Relaxed structures from a DFT study of Mg on In's site near the interface of amorphous HfO2 on amorphous In3GaZn2O8

They can include metastable forms and reference structures, such as a clean host or a free molecule. Learned potentials proposed many of the starting structures, and made any amorphous part.

A periodic cell (Ga10Hf40In29MgO160Zn20, net moment 1 μB), relaxed in r2SCAN:
260
Lattice="11 0 0 0 11 0 0 0 26.6804" pbc="T T T"
O 7.933 0.903 -0.001
O 4.341 5.746 0.33
In 1.72 9.263 0.257
O 5.061 0.04 0.519
O 3.467 8.27 0.726
Ga 0.775 4.042 0.754
Mg 9.73 1.717 0.898
O 10.471 5.388 0.905
Zn 4.988 1.904 1.083
O 0.39 7.79 1.132
O 6.999 5.341 1.43
Zn 6.914 7.409 1.447
O 7.415 9.647 1.482
O 8.843 7.363 1.628
In 9.649 9.408 1.78
O 0.536 2.592 1.921
In 4.849 9.526 1.949
O 0.724 10.204 1.917
Zn 7.255 0.525 2.031
In 1.849 0.971 2.026
O 1.911 5.053 1.967
In 3.646 6.517 2.104
O 9.232 0.413 2.417
O 3.545 2.178 2.432
Zn 5.906 4.142 2.425
In 8.875 5.233 2.358
Ga 0.721 6.456 2.409
O 6.404 2.299 2.483
O 5.379 7.627 2.759
O 9.126 3.213 2.85
O 3.139 10.424 2.956
Zn 2.992 3.827 3.279
O 2.109 7.337 3.299
O 5.832 10.768 3.45
O 4.588 5.03 3.461
O 10.488 5.945 3.665
In 1.542 9.251 3.714
Zn 4.27 0.877 3.817
O 10.266 9.101 3.889
Zn 7.716 2.419 3.953
In 10.97 3.367 3.975
O 0.702 1.258 4.246
O 7.872 5.641 4.261
In 9.925 0.147 4.46
In 5.764 6.588 4.661
In 9.221 7.399 4.651
O 1.834 3.953 4.787
O 7.263 8.113 4.88
O 8.001 0.712 4.952
In 6.636 9.983 5.26
O 3.5 1.369 5.465
O 7.056 3.106 5.694
O 9.818 3.683 5.673
O 3.835 6.926 5.67
O 1.844 9.315 5.767
Ga 8.117 4.646 5.851
In 1.536 1.152 6.214
In 2.607 5.274 6.198
O 4.735 9.741 6.27
O 6.288 5.499 6.373
O 10.636 0.059 6.494
O 9.893 7.934 6.543
Ga 3.359 8.489 6.518
Ga 4.259 0.435 6.876
Zn 5.509 3.61 6.86
In 7.634 1.428 6.973
Zn 0.292 9.191 6.956
O 7.413 10.361 7.186
O 5.557 1.607 7.405
O 3.835 4.247 7.489
O 8.795 5.322 7.463
O 1.034 5.538 7.482
In 10.586 3.989 7.678
O 2.738 0.311 7.878
O 0.858 2.26 7.912
Ga 9.143 7.062 7.936
O 9.081 2.336 8.091
Zn 6.377 6.064 8.183
O 2.866 8.104 8.259
In 10.326 0.591 8.553
O 7.535 7.565 8.746
O 6.33 4.086 8.803
O 0.499 9.768 8.842
Zn 1.481 6.744 8.97
In 7.021 9.682 9.084
Zn 2.133 1.945 9.347
O 10.416 7.029 9.278
Zn 5.41 1.318 9.417
In 2.643 9.808 9.505
In 4.313 4.471 9.56
O 4.966 10.388 9.586
O 7.28 1.2 9.689
O 9.053 10.033 9.714
In 8.018 3.365 9.75
O 10.053 4.248 9.798
O 5.279 6.433 9.829
O 3.983 2.453 9.88
O 2.651 5.657 10.232
Ga 10.515 8.807 10.244
O 10.434 1.204 10.515
O 2.314 0.461 10.728
O 1.342 8.028 10.694
Ga 9.808 5.915 10.777
In 7.015 7.072 11.008
In 3.765 7.204 11.107
In 8.528 0.564 11.24
O 1.655 2.968 11.187
O 8.011 5.264 11.163
O 6.646 9.102 11.16
O 9.17 7.669 11.329
In 10.607 3.035 11.592
O 3.546 9.165 11.597
Ga 5.151 10.137 11.563
Zn 0.77 0.392 11.846
O 8.493 2.693 11.761
In 3.561 1.927 11.929
O 4.061 4.084 12.085
In 2.033 4.797 12.108
O 10.813 9.697 12.068
O 5.435 0.898 12.225
O 10.873 5.246 12.178
O 5.401 6.773 12.543
In 1.356 8.356 12.781
Zn 8.056 4.216 12.901
O 8.077 10.706 13.039
In 9.141 8.803 13.102
O 10.821 1.513 13.154
O 2.594 6.6 13.184
Ga 4.989 5.11 13.262
O 2.609 0.999 13.565
O 5.216 9.863 13.678
O 6.402 4.101 13.796
O 10.721 7.513 13.872
O 1.232 3.935 13.96
Zn 5.878 8.055 13.991
O 7.731 7.704 14.067
Hf 6.367 0.43 14.222
Zn 3.386 10.377 14.339
O 9.205 4.599 14.411
Hf 10.98 5.598 14.382
Zn 9.782 0.723 14.678
Hf 1.186 2.037 14.694
O 2.25 8.776 14.675
O 4.319 5.303 14.999
O 5.201 1.935 15.092
O 8.084 0.44 15.4
Hf 3.145 6.999 15.35
O 0.486 10.948 15.381
Zn 8.29 6.718 15.569
O 10.433 2.43 15.667
O 4.905 7.984 15.676
Hf 5.821 3.902 15.772
O 1.492 5.926 15.838
O 2.464 2.386 16.232
O 5.863 10.774 16.187
O 10.004 5.961 16.26
O 3.12 10.73 16.292
O 7.487 2.809 16.378
Hf 9.258 3.871 16.433
O 6.952 5.457 16.383
Hf 1.369 9.746 16.672
Hf 4.348 1.214 16.856
O 7.648 7.949 17.05
Hf 5.82 8.944 17.209
Hf 7.795 0.922 17.327
O 4.666 3.409 17.349
O 2.517 7.838 17.294
O 10.809 8.297 17.377
O 0.142 4.117 17.596
Hf 0.653 6.425 17.666
O 9.488 10.69 17.664
Hf 2.025 3.321 17.92
O 8.628 4.654 18.22
O 5.954 1.284 18.329
O 9.242 2.084 18.257
Hf 9.049 8.813 18.337
Hf 7.081 6.027 18.353
O 5.312 7.397 18.433
O 4.497 9.911 18.532
O 7.232 10.032 18.526
O 1.296 10.675 18.475
O 3.368 1.885 18.683
O 2.192 5.19 18.72
O 0.897 2.139 19.127
Hf 10.489 0.568 19.238
Hf 10.053 3.68 19.44
O 5.978 4.828 19.35
Hf 3.598 8.152 19.361
Hf 5.247 3.007 19.456
O 10.681 5.874 19.509
O 8.352 7.193 19.497
O 1.482 7.72 19.739
O 10.016 9.491 19.999
Hf 5.91 10.708 20.046
Hf 2.51 0.673 20.095
O 6.828 2.454 20.532
Hf 1.53 5.78 20.645
O 4.525 1.042 20.736
O 9.831 1.945 20.718
O 8.717 4.497 20.741
O 3.624 6.589 20.657
O 2.724 9.703 20.734
O 5.098 9.051 20.926
O 0.645 0.182 21.01
O 0.495 3.995 21.038
O 4.274 3.695 21.142
Hf 9.3 6.34 21.147
Hf 0.703 9.075 21.195
O 7.355 10.668 21.383
O 2.304 1.924 21.721
O 0.104 6.978 21.891
Hf 7.508 3.478 22.03
Hf 0.324 2.141 22.094
O 8.041 7.607 22.101
Hf 4.399 5.498 22.215
O 6.412 5.195 22.395
O 2.263 5.638 22.542
Hf 3.904 9.138 22.592
Hf 4.151 2.157 22.663
Hf 8.208 9.525 22.666
O 1.959 8.565 22.826
O 10.219 9.402 22.794
O 4.176 0.04 23.119
O 8.859 5.342 23.1
O 6.194 2.357 23.279
O 8.907 2.582 23.311
O 4.781 7.366 23.277
O 4.039 4.064 23.633
O 0.592 0.674 23.734
O 0.446 3.249 23.815
Hf 7.273 6.572 23.805
Hf 1.347 6.866 23.827
O 7.25 8.642 24.259
O 8.601 10.898 24.278
O 3.213 1.853 24.57
Hf 9.742 4.169 24.578
Hf 7.521 1.703 24.719
Hf 10.508 10.243 24.702
O 6.122 0.182 24.913
O 10.93 5.901 24.907
O 3.746 9.203 24.864
O 5.764 5.813 25.006
O 2.803 6.307 25.063
O 0.586 8.492 25.242
Hf 4.116 0.13 25.263
Hf 1.146 1.881 25.301
O 8.014 3.52 25.49
O 8.396 6.288 25.509
Hf 3.824 4.314 25.602
Hf 4.489 7.383 25.589
Hf 7.292 9.887 26.035
O 10.847 0.522 26.218
O 10.576 3.072 26.201
O 9.284 9.128 26.221
O 2.148 3.504 26.304
Zn 6.747 4.698 26.311
O 5.277 3.17 26.368
Hf 10.033 7.1 26.353
O 2.388 0.318 26.522
O 6.041 8.31 26.589

A periodic cell (Ga10Hf40In29MgO160Zn20, charge +1), relaxed in r2SCAN:
260
Lattice="11 0 0 0 11 0 0 0 26.6804" pbc="T T T"
O 5.234 3.318 0.013
In 1.766 9.223 0.237
O 4.37 5.839 0.315
O 4.064 0.174 0.555
Ga 0.831 4.046 0.743
O 3.543 8.321 0.702
O 10.473 5.391 0.912
O 0.385 7.81 1.143
Zn 4.823 1.83 1.166
Mg 9.715 1.927 1.228
O 6.802 10.002 1.19
O 7.046 5.351 1.371
Zn 6.856 7.395 1.444
O 8.796 7.488 1.698
In 9.803 9.404 1.767
O 1.946 5.078 1.92
O 0.823 10.267 1.856
O 0.529 2.65 1.976
In 4.795 9.647 1.987
Zn 5.783 4.083 2.067
In 3.676 6.564 2.1
Zn 7.236 0.419 2.418
O 6.38 2.235 2.416
In 8.85 5.272 2.37
Ga 0.731 6.439 2.393
O 9.202 0.303 2.464
In 1.773 1.028 2.46
O 3.495 2.204 2.621
O 5.372 7.694 2.748
O 9.095 3.204 2.816
O 3.111 10.432 3.174
Zn 3.031 3.93 3.348
O 4.66 5.043 3.34
O 2.114 7.325 3.273
O 5.758 10.748 3.623
O 10.507 5.909 3.654
In 1.562 9.194 3.809
Zn 7.613 2.525 3.943
O 10.35 9.103 3.906
Zn 4.279 0.918 3.982
In 10.932 3.5 4.035
O 0.627 1.311 4.317
O 7.899 5.662 4.268
In 9.877 0.122 4.539
In 5.772 6.579 4.622
In 9.219 7.411 4.64
O 1.815 4.037 4.796
O 7.268 8.142 4.822
O 7.956 0.738 4.927
In 6.605 9.948 5.389
O 3.437 1.381 5.589
O 7.001 3.134 5.686
O 9.754 3.701 5.698
O 3.824 6.928 5.663
Ga 8.05 4.686 5.894
O 1.835 9.261 5.856
In 1.491 1.141 6.305
In 2.581 5.304 6.265
O 6.286 5.551 6.361
O 4.728 9.725 6.407
O 10.62 0.032 6.527
O 9.853 7.933 6.544
Ga 3.367 8.454 6.593
Zn 5.459 3.608 6.891
Ga 4.219 0.423 6.984
In 7.601 1.468 6.952
Zn 0.27 9.152 7.012
O 7.485 10.387 7.225
O 5.547 1.584 7.434
O 3.796 4.259 7.525
O 8.76 5.319 7.509
O 0.973 5.559 7.497
In 10.547 3.996 7.706
Ga 9.105 7.066 7.95
O 2.683 0.294 7.954
O 0.811 2.265 7.957
O 9.049 2.334 8.098
Zn 6.332 6.076 8.182
O 2.864 8.07 8.328
In 10.255 0.572 8.583
O 6.306 4.084 8.805
O 7.499 7.586 8.751
O 0.46 9.76 8.875
Zn 1.44 6.73 9.005
In 7 9.702 9.111
O 10.379 7.035 9.293
Zn 2.091 1.94 9.392
Zn 5.406 1.332 9.456
In 4.293 4.461 9.582
In 2.596 9.79 9.554
O 4.952 10.395 9.601
O 7.269 1.207 9.725
In 7.992 3.369 9.765
O 10.03 4.245 9.82
O 5.258 6.425 9.834
O 9.026 10.034 9.755
O 3.957 2.442 9.897
O 2.627 5.65 10.25
Ga 10.479 8.799 10.274
O 10.414 1.205 10.532
O 1.313 8.024 10.717
O 2.296 0.452 10.77
Ga 9.782 5.912 10.79
In 6.993 7.074 11.002
In 3.746 7.206 11.095
O 1.635 2.963 11.21
O 7.984 5.264 11.167
O 6.623 9.1 11.183
In 8.511 0.574 11.273
O 9.144 7.662 11.35
In 10.588 3.036 11.605
O 3.524 9.157 11.616
Ga 5.128 10.135 11.572
O 8.479 2.699 11.781
Zn 0.74 0.382 11.858
In 3.546 1.921 11.948
O 4.046 4.078 12.09
In 2.019 4.795 12.119
O 10.787 9.692 12.092
O 5.422 0.894 12.241
O 10.857 5.251 12.188
O 5.378 6.769 12.542
In 1.337 8.354 12.798
Zn 8.037 4.226 12.902
In 9.119 8.798 13.12
O 8.057 10.701 13.059
O 10.803 1.503 13.164
O 2.571 6.596 13.206
Ga 4.977 5.107 13.259
O 2.602 0.995 13.588
O 5.195 9.856 13.686
O 6.387 4.095 13.798
O 10.704 7.516 13.893
O 1.218 3.929 13.965
Zn 5.859 8.048 13.982
O 7.711 7.705 14.088
Hf 6.355 0.416 14.22
Zn 3.371 10.366 14.342
O 9.189 4.605 14.409
Hf 10.972 5.6 14.379
Zn 9.77 0.706 14.68
Hf 1.172 2.034 14.688
O 2.23 8.773 14.695
O 4.309 5.291 15
O 5.191 1.927 15.095
Hf 3.139 6.985 15.343
O 8.078 0.414 15.414
O 0.472 10.938 15.397
Zn 8.287 6.708 15.57
O 10.416 2.42 15.659
O 4.897 7.973 15.678
Hf 5.806 3.893 15.764
O 1.491 5.912 15.831
O 2.456 2.366 16.229
O 5.85 10.758 16.185
O 10.002 5.955 16.26
O 3.11 10.712 16.305
O 7.472 2.797 16.373
Hf 9.242 3.857 16.405
O 6.943 5.445 16.379
Hf 1.36 9.73 16.665
Hf 4.335 1.198 16.84
O 7.651 7.937 17.062
Hf 5.822 8.931 17.198
Hf 7.793 0.91 17.321
O 4.639 3.409 17.348
O 2.51 7.818 17.302
O 10.805 8.287 17.397
O 0.154 4.106 17.576
Hf 0.654 6.417 17.643
O 9.487 10.663 17.686
Hf 2.034 3.314 17.906
O 9.258 2.07 18.219
O 8.631 4.64 18.2
O 5.94 1.271 18.311
Hf 7.073 6.009 18.343
O 5.309 7.372 18.421
Hf 9.045 8.787 18.357
O 4.503 9.891 18.534
O 7.232 10.023 18.527
O 1.291 10.653 18.494
O 3.358 1.872 18.68
O 2.205 5.182 18.715
O 0.897 2.133 19.135
Hf 10.49 0.553 19.223
Hf 3.614 8.136 19.342
Hf 5.23 2.987 19.419
Hf 10.06 3.671 19.384
O 5.99 4.794 19.354
O 10.696 5.882 19.483
O 8.352 7.156 19.488
O 1.507 7.72 19.76
Hf 5.928 10.712 20.034
Hf 2.499 0.661 20.09
O 9.979 9.446 20.075
O 6.816 2.401 20.492
Hf 1.552 5.774 20.625
O 4.516 1.039 20.722
O 9.793 1.935 20.669
O 8.725 4.479 20.703
O 3.651 6.582 20.669
O 2.749 9.706 20.754
O 5.135 9.037 20.904
O 0.633 0.176 21.009
O 0.476 4.009 21
O 4.282 3.67 21.138
Hf 9.342 6.309 21.11
Hf 0.741 9.061 21.207
O 7.387 10.664 21.365
O 2.293 1.884 21.762
Hf 7.507 3.468 21.941
O 0.136 6.956 21.896
Hf 0.267 2.165 22.027
O 8.091 7.57 22.059
Hf 4.394 5.464 22.219
O 6.42 5.17 22.348
O 2.283 5.587 22.524
Hf 4.162 2.137 22.612
Hf 3.97 9.104 22.563
Hf 8.33 9.496 22.56
O 2.02 8.533 22.836
O 10.343 9.373 22.87
O 4.329 0.013 23.103
O 8.863 5.328 23.069
O 6.243 2.279 23.247
O 8.95 2.605 23.218
O 4.858 7.336 23.258
O 4.075 3.989 23.646
O 0.258 0.864 23.688
O 0.475 3.368 23.734
Hf 7.251 6.559 23.738
Hf 1.362 6.83 23.809
O 7.249 8.646 24.107
O 8.601 10.815 24.192
Hf 9.736 4.197 24.547
Hf 7.642 1.657 24.56
O 3.186 1.795 24.566
Hf 10.635 10.238 24.726
O 3.81 9.185 24.84
O 5.754 5.702 24.945
O 10.962 5.846 24.916
O 2.852 6.272 25.017
Hf 1.17 2.032 25.13
Hf 4.117 0.112 25.2
O 0.561 8.36 25.244
O 6.14 0.318 25.298
O 8.045 3.404 25.477
O 8.426 6.202 25.456
Hf 3.896 4.373 25.619
Hf 4.543 7.377 25.565
O 1.435 10.985 25.756
Hf 7.37 9.744 25.919
O 10.664 3.07 26.179
Zn 6.888 4.746 26.236
O 9.3 9.058 26.23
O 9.977 0.549 26.341
O 2.21 3.511 26.279
Hf 10.064 7.06 26.328
O 6.239 8.089 26.383
O 8.504 0.787 26.491

A periodic cell (Ga10Hf40In29MgO160Zn20, charge +1), relaxed in r2SCAN:
260
Lattice="11 0 0 0 11 0 0 0 26.6804" pbc="T T T"
O 6.03 8.34 0.047
In 1.674 9.247 0.292
O 4.343 5.728 0.363
O 5.164 0.003 0.539
Mg 9.792 1.92 0.748
O 3.414 8.219 0.71
Ga 0.817 4.042 0.756
O 7.829 1.626 1.016
O 10.511 5.378 0.956
Zn 5.15 1.876 1.136
O 0.322 7.797 1.156
Zn 6.816 7.194 1.438
O 6.975 5.15 1.464
O 7.739 9.857 1.494
O 8.754 7.236 1.554
In 9.662 9.191 1.792
In 1.835 0.961 1.877
O 0.474 2.556 1.885
In 4.754 9.459 1.914
O 0.525 10.279 1.916
O 1.895 5.016 2.035
In 3.61 6.475 2.135
O 3.473 2.186 2.321
In 8.865 5.186 2.388
Ga 0.685 6.43 2.42
Zn 7.147 0.402 2.473
Zn 5.852 4.104 2.568
O 5.361 7.573 2.772
O 3.031 10.427 2.836
O 6.059 2.254 2.948
O 9.12 3.158 2.912
Zn 2.962 3.76 3.316
O 2.062 7.368 3.265
O 4.5 5.027 3.537
O 5.652 10.57 3.513
Zn 4.291 0.98 3.721
O 10.46 5.952 3.695
In 1.509 9.287 3.714
O 10.201 9.082 3.903
Zn 7.713 2.455 4.033
In 10.934 3.304 4.017
O 0.558 1.21 4.311
O 7.849 5.565 4.282
O 8.042 0.472 4.353
In 5.741 6.542 4.695
In 9.206 7.336 4.737
In 9.942 10.985 4.799
O 1.82 3.795 4.869
O 7.25 8.043 4.967
In 6.601 9.927 5.264
O 3.487 1.285 5.406
O 9.829 3.718 5.725
O 3.824 6.877 5.697
O 7.145 2.963 5.817
O 1.836 9.231 5.757
Ga 8.093 4.605 5.913
In 1.561 1.333 6.22
In 2.587 5.232 6.218
O 6.279 5.409 6.374
O 4.758 9.67 6.366
Ga 3.352 8.439 6.534
O 9.901 8.006 6.576
O 10.749 0.046 6.654
Ga 4.207 0.376 6.851
Zn 5.457 3.559 6.87
Zn 0.409 9.145 7.082
O 7.536 10.433 7.065
In 7.534 1.478 7.301
O 5.454 1.569 7.432
O 3.783 4.2 7.514
O 8.773 5.359 7.504
O 1.008 5.601 7.462
In 10.594 4.049 7.716
O 2.692 0.333 7.86
O 0.873 2.334 7.952
Ga 9.135 7.11 7.953
O 9.126 2.383 8.193
Zn 6.374 6.057 8.162
O 2.823 8.115 8.275
In 10.395 0.621 8.633
O 7.501 7.61 8.708
O 6.334 4.047 8.803
O 0.545 9.777 8.938
Zn 1.469 6.746 8.996
In 7.034 9.717 9.031
O 10.403 7.065 9.288
Zn 2.13 1.993 9.391
Zn 5.336 1.293 9.454
In 2.681 9.846 9.509
O 4.95 10.358 9.548
O 7.238 1.087 9.571
In 4.314 4.478 9.559
O 9.069 10.047 9.692
In 8.056 3.507 9.774
O 10.095 4.307 9.839
O 5.286 6.428 9.815
O 3.976 2.476 9.919
O 2.653 5.648 10.231
Ga 10.529 8.822 10.289
O 10.43 1.214 10.578
O 2.322 0.489 10.741
Ga 9.836 5.97 10.813
O 1.313 7.958 10.755
In 7.01 7.111 10.995
In 3.751 7.207 11.096
O 6.663 9.14 11.126
In 8.493 0.574 11.203
O 1.643 2.982 11.217
O 8.023 5.308 11.169
O 9.165 7.705 11.346
In 10.596 3.053 11.631
O 3.543 9.172 11.568
Ga 5.154 10.131 11.556
O 8.448 2.704 11.714
Zn 0.791 0.406 11.889
In 3.567 1.947 11.962
O 4.058 4.098 12.102
In 2.033 4.813 12.122
O 10.825 9.714 12.095
O 5.447 0.903 12.184
O 10.872 5.266 12.21
O 5.402 6.798 12.527
In 1.348 8.349 12.81
Zn 8.054 4.23 12.899
O 8.064 10.731 13.014
In 9.143 8.836 13.126
O 10.808 1.538 13.174
O 2.612 6.606 13.201
Ga 4.989 5.139 13.259
O 2.596 0.99 13.565
O 5.209 9.872 13.653
O 6.402 4.123 13.784
O 10.709 7.525 13.897
O 1.234 3.945 13.973
Zn 5.876 8.067 13.992
O 7.729 7.725 14.072
Hf 6.373 0.432 14.21
Zn 3.389 10.375 14.34
O 9.211 4.583 14.402
Hf 10.978 5.608 14.398
Zn 9.79 0.73 14.697
Hf 1.187 2.051 14.7
O 2.251 8.778 14.691
O 4.33 5.314 15.002
O 5.203 1.94 15.067
O 8.086 0.426 15.39
Hf 3.154 6.998 15.36
O 0.492 10.948 15.377
Zn 8.287 6.733 15.572
O 10.445 2.429 15.682
O 4.908 7.998 15.677
Hf 5.825 3.909 15.757
O 1.496 5.931 15.843
O 2.482 2.394 16.222
O 5.863 10.768 16.167
O 9.996 5.962 16.258
O 3.127 10.727 16.291
O 7.484 2.804 16.353
Hf 9.252 3.867 16.424
O 6.955 5.458 16.381
Hf 1.373 9.738 16.658
Hf 4.348 1.219 16.83
O 7.644 7.957 17.051
Hf 5.82 8.952 17.215
Hf 7.792 0.924 17.313
O 4.673 3.425 17.342
O 2.527 7.836 17.303
O 10.815 8.297 17.369
O 0.152 4.13 17.585
O 9.486 10.685 17.647
Hf 0.658 6.43 17.666
Hf 2.031 3.329 17.908
O 9.251 2.09 18.215
O 8.63 4.654 18.207
O 5.94 1.278 18.291
Hf 9.054 8.81 18.331
Hf 7.074 6.024 18.354
O 5.313 7.386 18.428
O 4.506 9.906 18.547
O 7.24 10.042 18.538
O 1.309 10.672 18.462
O 3.371 1.889 18.668
O 2.201 5.191 18.724
O 0.9 2.139 19.102
Hf 10.498 0.564 19.202
Hf 5.234 2.992 19.421
Hf 10.063 3.683 19.407
O 6.006 4.806 19.379
Hf 3.601 8.147 19.356
O 10.687 5.881 19.502
O 8.346 7.193 19.49
O 1.488 7.718 19.737
O 10.03 9.478 19.989
Hf 2.516 0.656 20.068
Hf 5.932 10.716 20.059
O 6.843 2.386 20.445
Hf 1.533 5.778 20.643
O 4.523 1.037 20.723
O 9.823 1.937 20.663
O 8.726 4.51 20.71
O 3.627 6.589 20.666
O 2.735 9.697 20.734
O 5.121 9.054 20.934
O 0.645 0.179 20.983
O 0.493 3.988 21.016
O 4.294 3.68 21.136
Hf 9.309 6.354 21.134
Hf 0.715 9.071 21.19
O 7.346 10.661 21.446
O 2.299 1.917 21.692
Hf 7.488 3.468 21.908
O 0.118 6.98 21.887
Hf 0.307 2.125 22.039
O 8.015 7.595 22.098
Hf 4.396 5.477 22.209
O 6.413 5.167 22.396
O 2.269 5.619 22.544
Hf 4.123 2.141 22.641
Hf 3.94 9.12 22.596
Hf 8.201 9.488 22.698
O 1.989 8.558 22.828
O 10.222 9.381 22.8
O 4.196 0.03 23.125
O 8.882 5.372 23.056
O 6.185 2.324 23.168
O 8.912 2.582 23.172
O 4.824 7.327 23.28
O 4.054 4.044 23.644
O 0.592 0.668 23.689
O 0.439 3.245 23.76
Hf 7.258 6.532 23.79
Hf 1.375 6.865 23.827
O 7.244 8.589 24.313
O 8.627 10.874 24.278
Hf 7.534 1.677 24.515
Hf 9.729 4.182 24.5
O 3.207 1.822 24.565
Hf 10.543 10.231 24.691
O 6.166 0.172 24.931
O 10.947 5.889 24.891
O 3.841 9.188 24.861
O 5.79 5.788 25.061
O 2.837 6.311 25.064
Hf 1.16 1.919 25.217
O 0.629 8.491 25.245
Hf 4.158 0.118 25.267
O 8.015 3.437 25.379
O 8.415 6.145 25.488
Hf 3.867 4.297 25.62
Hf 4.512 7.363 25.604
O 10.617 3.17 26.136
O 9.293 9.041 26.146
Hf 7.307 9.843 26.092
O 10.883 0.583 26.177
O 2.177 3.493 26.306
Zn 6.778 4.566 26.315
Hf 10.003 7.035 26.323
O 5.286 3.11 26.368
O 2.419 0.237 26.519
O 8.152 0.876 26.465
